Computed values

Compound & System & Functional & Remark & (+2/0) charge transition level above the VBM of orthorhombic Hf0.5Zr0.5O2 [eV] \\
\hline
O vacancy near the interface of orthorhombic Hf0.5Zr0.5O2(100) on amorphous SiO2 & 4.6 Å deep in the a-SiO2 layer measured from interface 2, bonded to 2 Si & r2SCAN & one site in one model; not converged with the cell's size; the same calculation in HSE06 missed its lab check & 1.34 \\